Calculations on a P(S) center (site 1 of 3) in wurtz-stannite Ag₂CdGeS₄ (substitution level 1/16) with r2SCAN meta-GGA yield a lattice parameter a of 7.712 angstrom, a b-axis length of 7.136 angstrom, a unit-cell parameter c of 6.671 angstrom, a mean distance between the dopant and its 4 nearest neighbours of 2.409 angstrom and a ΔV_atom/V_atom of -0.201 %.

Calculations on a P(O) center in beta-beryllium monoxide (substitution level 1/16) with mTASK yield a cell spin magnetic moment of 0.997 μ_B and a maximum local spin moment of 0.389 μ_B.

Calculations on Au6InBi5 (R32) with PET-OMat-S (machine-learned potential) yield a mean atomic volume of 25.9 Å3/atom.

Calculations on a Sr(Ba) center in BaMgAg₂In (I4̄m2) (substitution level 1/5) with DFT (PBEsol) yield an electronic density of states near the Fermi level (within about 0.4 eV) of 0.561 states/eV per atom.

Calculations on the (010) surface of CuGeNO (Pmc21) (6.7 Å film) with HSE06 hybrid DFT yield an electron affinity of 3.95 eV.

With SevenNet-0 (machine-learned potential), we obtain for TiPd3Zn4 (P4/mmm) a mean atomic volume of 14.8 Å3/atom.

With HSE06 hybrid DFT, we obtain for a Ga(Al) center in In₂AlN₃ (P6₃mc) (substitution level 1/8) a theoretical widest DOS gap near the Fermi level EF of 1.506 eV and a theoretical energy gap between occupied and unoccupied states of 1.506 eV.

With HSE06+D3(BJ), we obtain for a Va(Cu)⁰ center in Cu₂HfBr₆ (R3̄) (36 atoms per supercell) a theoretical widest DOS gap near the Fermi level EF of 3.014 eV and a theoretical energy gap between occupied and unoccupied states of 0.000 eV.

Calculations on Si substituting for Al (next to 4 P) in Ga2AlNP2 (P3m1) (1 in 6) with HSE06 hybrid DFT yield a theoretical energy gap between occupied and unoccupied states of 0.000 eV.

Calculations on an As(B) center in chalcopyrite CuBS₂ (substitution level 1/10) with r2SCAN meta-GGA yield a lattice parameter a of 5.018 angstrom, a unit-cell parameter c of 9.338 angstrom, a mean distance between the dopant and its 4 nearest neighbours of 2.411 angstrom and a ΔV_atom/V_atom of 4.547 %.

Calculations on a (100) slab of CoGa₂Al₆ (Immm) (slab thickness = 8.2 Å) with r2SCAN meta-GGA yield an average nearest-neighbour interatomic distance of 2.424 angstrom, a film thickness measured between the outermost atomic centers of 6.673 angstrom and a minimum atomic pair distance r_min of 2.329 angstrom.

With r2SCAN+rVV10, we obtain for a (112̄0) slab of La₆RhCo₂ (P3̄1m) (slab thickness = 7.0 Å) an electronic density of states near the Fermi level (within about 0.2 eV) of 1.073 states/eV per atom.

With MS-PBEl, we obtain for a (110) slab of SrCaAuAl (Amm2) (slab thickness = 10.9 Å) (remark: doubtful: it includes the strain energy of another functional's geometry) a surface energy of 0.59 J m-2.

With r2SCAN meta-GGA, we obtain for a Si(Au)⁰ center in YAuSi (Pnma) (supercell size: 24 atoms, reference: pure elements) (remark: doubtful: it includes the strain energy of another functional's geometry) a defect formation enthalpy ΔHf of 1.00 eV.

Calculations on Rb₂Li₂ThO₄ (C2/m) with r2SCAN meta-GGA yield a lattice parameter a of 12.78 angstrom, a b-axis length of 3.624 angstrom, a unit-cell parameter c of 6.735 angstrom and an angle β between the conventional lattice vectors a and c of 111.5 degrees.

With DFT (PBEsol), we obtain for the (11-20) surface of Sc2SnN (P63/mmc) (4.9 Å film) a surface energy of 1.65 J m-2.

With HSE06@PBE, we obtain for a sheet of Ga2SeS (R3m) (2 layers) (remark: doubtful) an electron affinity of 3.82 eV.

With r2SCAN+D3(BJ)-ATM, we obtain for CaYAgIn (F4̄3m) an electronic density of states near the Fermi level (within about 0.4 eV) of 0.481 states/eV per atom.

Calculations on CaCu₄SbAs (Cmmm) with MS0 yield an electronic density of states near the Fermi level (within about 0.4 eV) of 0.241 states/eV per atom.

With r2SCAN meta-GGA, we obtain for a neutral Ca vacancy in CaY2Pd (P4/mmm) (32-atom cell) an electronic density of states near the Fermi level (within about 0.4 eV) of 0.971 states/eV per atom.

Calculations on a Hf(Ca) center in Ca₂Zn₃InGa₄ (C222) (substitution level 1/6) with r2SCAN meta-GGA yield a substitution energy of 1.76 eV.

With SG4, we obtain for LiCa₂TcH₆ (Fm3̄m) a theoretical widest DOS gap near the Fermi level EF of 1.947 eV and a theoretical energy gap between occupied and unoccupied states of 1.947 eV.

With r2SCAN meta-GGA, we obtain for a neutral Ga vacancy in Ni4Zn3Ga (Pmma) (32-atom cell) an avg. 1NN radial relaxation around the defect (+ outward, − inward) of -0.022 angstrom and a largest displacement magnitude among host-lattice atoms of 0.081 angstrom.

With DFT-LDA, we obtain for Ru substituting for Zn in Cu2ZnSnS4 (I-42m) (1 in 5) (remark: doubtful: it includes the strain energy of another functional's geometry) a substitution energy of 2.50 eV.

With r2SCAN meta-GGA, we obtain for the (110) surface of Ti2RuRh (Fm-3m) (8.6 Å film) an average nearest-neighbour interatomic distance of 2.576 angstrom, a film thickness measured between the outermost atomic centers of 6.679 angstrom and a minimum atomic pair distance r_min of 2.477 angstrom.

With SOGGA, we obtain for a (101) slab of Sc₅Ag₄Zn (P4/mmm) (slab thickness = 6.6 Å) (remark: doubtful: it includes the strain energy of another functional's geometry) a surface energy of 1.60 J m-2.

Calculations on the (101) surface of La2Zr2O5Te2 (I4/mmm) (8.1 Å film) with SevenNet-0 (machine-learned potential) yield a surface energy of 0.50 J m-2.

With AM05, we obtain for a (112̄0) slab of LaCo₂ (P6/mmm) (slab thickness = 3.9 Å) (remark: doubtful: it includes the strain energy of another functional's geometry) a surface energy of 1.85 J m-2.

With HSE06 hybrid DFT, we obtain for MgZn4 (C2/m) an electronic density of states near the Fermi level (within about 0.4 eV) of 0.269 states/eV per atom.

With DFT-LDA, we obtain for a La(Ca)⁰ center in Ca₂La₄As₃N₂ (I4/mmm) (supercell size: 33 atoms, reference: pure elements) (remark: doubtful: it includes the strain energy of another functional's geometry) a defect formation enthalpy ΔHf of -0.39 eV.

Calculations on Co₂Pt₂Ni₅ (C2/m) with PBEsol+SOC yield a magnetic moment of 0.83 μ_B/atom.

With SevenNet-0 (machine-learned potential), we obtain for CsPbTlBr₆ (P312) a C44 of 4.60 GPa, a VRH Poisson's ratio of 0.315, a longitudinal wave speed cL in a polycrystal of 2.253 km s⁻¹, a polycrystalline transverse sound velocity of 1.171 km s⁻¹ and a Debye temperature (elastic) of 109.3 K.